First-principles data

| compound | symmetry | system | method | remark | result |
|---|---|---|---|---|---|
| monoclinic HfO2 | P21/c | Lu on Hf's site next to Sc on Hf's site, in its lowest form at each charge | DFT-r2SCAN | the pair may not be bound; not checked against measurements | ΔV_rel (q = -2, E_F = E_V) 7.3 Å^3; V_rel (q = -2, E_F = CBM) 5.5 Å^3; dE_f/dε_∥ ((001) biaxial strain, tension positive, charge state -2, E_F = E_VBM) -155 meV/%; slope of defect formation energy vs. tensile strain, uniaxial stress along [100], charge -2, Fermi level at the valence band edge -116 meV/% |
| 4H-SiC | P63mc | B on C's site next to Cl on C's site, in its lowest form at each charge | DD-r2SCAN | not checked against measurements | ΔV_rel (q = +1, E_F = E_V) 15.8 Å^3; V_rel (q = +1, E_F = CBM) 16.3 Å^3; dE_f/dε_∥ ((001) biaxial strain, tension positive, charge state +1, E_F = E_VBM) -451 meV/%; strain derivative of the defect formation energy for uniaxial stress along [100] (tensile strain positive), charge state +1, E_F at the VBM, minimum over defect orientations -181 meV/%; upper limit over orientations of the formation energy vs. tensile strain slope, uniaxial stress along [100], charge +1, Fermi energy at the valence band edge -177 meV/% |